Simulation summary

According to r2SCAN, GaN3NaTa (P63mc, No. 186) has a V/N of 11.8 A^3/atom.
According to r²SCAN+rVV10, AlMg4SbTe4 (I-4, No. 82) has a V/N of 32.7 A^3/atom.